MoF5(g) + 5/4 CH3OH(g) → Mo(s) + 5/4 CO(g) + 5 HF(g) by ωB97M(2) with measured sublimation enthalpies (remark: the same calculation in ωB97M-V missed its lab check) => heat of reaction at 298 K (ΔH) 0.79 eV
the reaction IrH(PF3)4(g) + 9/2 H2O2(g) → Ir(s) + 4 POF3(g) + 5 H2O(g) by CCSD(T) with measured sublimation enthalpies => heat of reaction at 298 K (ΔH) -16.15 eV
reaction Ru(cymene)(chd)(g) + 16 (CH3)2NNH2(g) → Ru(s) + 16 CH3NCH2(g) + 16 HCN(g) + 27 H2(g), chd: 1,3-cyclohexadiene, cymene: p-cymene by CCSD(T) with measured sublimation enthalpies => heat of reaction at 298 K (ΔH) 20.09 eV
reaction Rh(hfac)(CO)2(g) + 7/2 N2O(g) → Rh(s) + 5/2 CF2O(g) + 1/2 CO2(g) + 4 CO(g) + 7/2 N2(g) + HF(g), hfac: hexafluoroacetylacetonate by ωB97M-V with measured sublimation enthalpies (remark: this method missed its lab check) => heat of reaction at 298 K (ΔH) -9.17 eV
reaction Ti(CH3CH(CH3)O)4(g) + 3 Al(CH3CH(CH2)CH3)3(g) → Al3Ti(s) + 9 CH3C(CH2)CH3(g) + 4 CH3C(CH3)O(g) + 13/2 H2(g) by ωB97M-V with measured sublimation enthalpies and rev-vdW-DF2's formation energy of the solid (remark: this method missed its lab check) => heat of reaction at 298 K (ΔH) 10.70 eV
the reaction Ni(PF3)4(g) + 2 SiHCl3(g) + 2 H2(g) → NiSi2(s) + 4 PF3(g) + 6 HCl(g) by ωB97M-V with measured sublimation enthalpies and rev-vdW-DF2's formation energy of the solid (remark: this method missed its lab check) => heat of reaction at 298 K (ΔH) 4.55 eV
reaction TaCp(CO)4(g) + 4 SiH2I2(g) → TaSi2(s) + 2 SiI4(g) + 5/2 C2H4(g) + 4 CO(g) + 3/2 H2(g) by ωB97M(2) with measured sublimation enthalpies and rev-vdW-DF2's formation energy of the solid (remark: the same calculation in ωB97M-V missed its lab check) => heat of reaction at 298 K (ΔH) 1.22 eV
the reaction 1/2 [CoCl2]2(g) + 6 SiH2I2(g) → CoSi2(s) + 3 SiI4(g) + SiCl2(g) + 6 H2(g) by ωB97M-V with measured sublimation enthalpies and rev-vdW-DF2's formation energy of the solid (remark: this method missed its lab check) => heat of reaction at 298 K (ΔH) -1.94 eV
the reaction NbF5(g) + Si2Cl6(g) + 11/2 H2(g) → NbSi2(s) + 6 HCl(g) + 5 HF(g) by ωB97M(2) with measured sublimation enthalpies and rev-vdW-DF2's formation energy of the solid (remark: the same calculation in ωB97M-V missed its lab check) => heat of reaction at 298 K (ΔH) 6.55 eV
reaction MoI4(g) + 3 SiH3CH3(g) → MoSi2(s) + SiI4(g) + 9/2 H2(g) + 3 CH3(g) by ωB97M(2) with measured sublimation enthalpies and rev-vdW-DF2's formation energy of the solid (remark: the same calculation in ωB97M-V missed its lab check) => heat of reaction at 298 K (ΔH) 2.42 eV
reaction 6 Al(N(CH3)2)3(g) + 1/2 [ScI3]2(g) → Al3Sc(s) + 3 AlI(g) + 18 CH3NCH2(g) + 9 H2(g) by ωB97M(2) with measured sublimation enthalpies and rev-vdW-DF2's formation energy of the solid (remark: the same calculation in ωB97M-V missed its lab check) => heat of reaction at 298 K (ΔH) 29.75 eV
the reaction Ir(CH2CHCH2)3(g) + AlH(CH3)2(g) → IrAl(s) + 11/2 C2H4(g) by CCSD(T) with measured sublimation enthalpies and rev-vdW-DF2's formation energy of the solid => heat of reaction at 298 K (ΔH) -1.32 eV